First-principles data

brownmillerite Sr2In2O5 in Ima2, No. 46, (100) biaxial strain, ε = -2.4% / DD-PBE0 / computed band gap: 3.0 eV